At the DFT-PBEsol level, KPN2 (space group Fd-3m, #227) shows a Voigt–Reuss–Hill shear modulus of 103.5 GPa, an aggregate Young's modulus Y (VRH) of 259.6 GPa, a second-order elastic constant C11 of 251.9 GPa, a second-order elastic constant C12 of 137.2 GPa and a second-order elastic constant C44 of 153.7 GPa.
According to DFT-r2SCAN, PtFr2H4 (space group I4/mmm, #139) has a Voigt–Reuss–Hill shear modulus of 4.76 GPa, an aggregate Young's modulus Y (VRH) of 12.76 GPa, a second-order elastic constant C11 of 15.50 GPa, a second-order elastic constant C12 of 10.98 GPa and a second-order elastic constant C13 of 11.00 GPa.
At the PET-OMat-S (machine-learned potential) level, Ta3HfO6 (space group R-3, #148) shows a Voigt–Reuss–Hill shear modulus of 64.79 GPa, an aggregate Young's modulus Y (VRH) of 167.9 GPa, a second-order elastic constant C11 of 222.6 GPa, a second-order elastic constant C12 of 100.5 GPa, a second-order elastic constant C13 of 91.63 GPa and a second-order elastic constant C33 of 222.2 GPa.
At the MACE-MPA-0 (machine-learned potential) level, Ga2IrZr5 (space group I4/mmm, #139) shows a Voigt–Reuss–Hill shear modulus of 31.93 GPa, an aggregate Young's modulus Y (VRH) of 88.40 GPa, a second-order elastic constant C11 of 179.7 GPa, a second-order elastic constant C12 of 107.5 GPa, a second-order elastic constant C13 of 108.2 GPa and a second-order elastic constant C33 of 145.4 GPa.
At the MACE-MPA-0 (machine-learned potential) level, MnPd3Au4 (space group Immm) shows a Voigt–Reuss–Hill shear modulus of 40.21 GPa, an aggregate Young's modulus Y (VRH) of 110.0 GPa, a VRH Poisson's ratio of 0.368, a longitudinal sound speed in the polycrystalline material of 3.650 km s⁻¹, a speed of sound (shear waves, polycrystal) of 1.666 km s⁻¹ and a Debye temperature from elastic constants of 218.9 K.
At the SevenNet-l3i5 (machine-learned potential) level, ScTi2B6 (space group P6/mmm) shows a Voigt–Reuss–Hill shear modulus of 166.2 GPa, an aggregate Young's modulus Y (VRH) of 398.3 GPa, a second-order elastic constant C11 of 480.2 GPa, a second-order elastic constant C12 of 103.2 GPa, a second-order elastic constant C13 of 120.1 GPa and a second-order elastic constant C33 of 351.2 GPa.
At the EAM (force field) level, Co4PdCu (space group P-6) shows a Voigt–Reuss–Hill shear modulus of 54.16 GPa, an aggregate Young's modulus Y (VRH) of 146.4 GPa, a second-order elastic constant C11 of 236.2 GPa, a second-order elastic constant C12 of 144.4 GPa, a second-order elastic constant C13 of 109.7 GPa and a second-order elastic constant C33 of 285.8 GPa.
According to MACE-MPA-0 (machine-learned potential), Mn3TiHfGe4 (space group Fmm2, #42) has a Voigt–Reuss–Hill shear modulus of 68.85 GPa, an aggregate Young's modulus Y (VRH) of 174.8 GPa, a VRH Poisson's ratio of 0.270, a longitudinal sound speed in the polycrystalline material of 5.101 km s⁻¹, a speed of sound (shear waves, polycrystal) of 2.866 km s⁻¹ and a Debye temperature from elastic constants of 384.9 K.
According to MACE-MPA-0 (machine-learned potential), Sr2BaS3 (space group C2/c, #15) has a Voigt–Reuss–Hill shear modulus of 29.30 GPa, an aggregate Young's modulus Y (VRH) of 72.17 GPa, an ω_max(Γ) of the simulation cell of 229.8 cm⁻¹, an energy per atom referenced to the Immm atomic arrangement of -0.644 meV atom⁻¹, a VRH Poisson's ratio of 0.232 and a longitudinal sound speed in the polycrystalline material of 4.711 km s⁻¹.
According to r2SCAN+D3(BJ), CO2 (space group P4_2/mnm, #136) has a Voigt–Reuss–Hill shear modulus of 4.69 GPa, an aggregate Young's modulus Y (VRH) of 12.03 GPa, a second-order elastic constant C11 of 10.61 GPa, a second-order elastic constant C12 of 7.76 GPa and a second-order elastic constant C13 of 8.22 GPa. Measurements on CO2 (solid, Pa-3) find a Young's modulus of 13.12 GPa (80 K).
According to PET-MAD-S 1.6 (machine-learned potential), ZrU2 (space group P6/mmm, #191) has a Voigt–Reuss–Hill shear modulus of 26.87 GPa, an aggregate Young's modulus Y (VRH) of 73.88 GPa, a second-order elastic constant C11 of 151.4 GPa, a second-order elastic constant C12 of 113.7 GPa, a second-order elastic constant C13 of 50.81 GPa and a second-order elastic constant C33 of 160.1 GPa.
At the MACE-MPA-0 (machine-learned potential) level, NaYBaSe3 (space group Cmcm, #63) shows a Voigt–Reuss–Hill shear modulus of 18.70 GPa, an aggregate Young's modulus Y (VRH) of 48.26 GPa, a VRH Poisson's ratio of 0.290, a longitudinal sound speed in the polycrystalline material of 3.682 km s⁻¹, a speed of sound (shear waves, polycrystal) of 2.001 km s⁻¹ and a Debye temperature from elastic constants of 216.8 K.